Task: estimate the PBEsol result for Pd diffusion in bulk fcc Au (remark: the same calculation in r2SCAN missed its lab check).
Answer: relative energy of substitutional Pd, referenced to the most stable Pd state there 0.00 eV and relative energy of the substitutional Pd–vacancy pair on Au sites, referenced to the most stable Pd state there 0.63 eV